Computed values

[DFT-LDA] triclinic AuGaBrI3 in P1 (remark: doubtful): harmonic mean of the directional hole effective masses = 0.765 m0
[DFT (r2SCAN)] WMo10 in C2/m: minimum interatomic distance = 2.728 Å
[r2SCAN+SOC] monoclinic InGaS2 (0 1 0) surface in C2/c, 11.9 Å film: E_vac − E_VBM = 5.83 eV
[SG4] tetragonal Ca2Ir3ZnGa4 in P-4m2, Cd replacing Ga (Cd_Ga) (site 2 of 3), 1 in 16 (remark: doubtful: it includes the strain energy of another functional's geometry): energy of substitution = 1.47 eV
[DFT (PBEsol)] trigonal Mg2SiO4 in P-3m1, Cr replacing Si (Cr_Si), 1 in 6: energy of substitution = 3.69 eV
[DFT-LDA] RbVBr3, (10-10) film, about 13 Å thick, with Cs for the outermost Rb: D(E) averaged from about 0.2 eV below to about 0.2 eV above EF = 0.260 states/eV per atom, spin polarization near EF = 32.21 %, largest atomic spin magnetic moment = 2.750 μB
[hybrid DFT (HSE06)] hexagonal MgCu6Al in P-6m2, neutral interstitial C atom (C_i), 24-atom cell: D(E) averaged from about 0.4 eV below to about 0.4 eV above EF = 0.215 states/eV per atom
[mBEEF] tetragonal YIrInGa4 in P4/mmm, neutral Ir vacancy defect (Vac_Ir), 28-atom cell, from the pure elements (remark: doubtful: it includes the strain energy of another functional's geometry): defect formation enthalpy ΔHf = 3.20 eV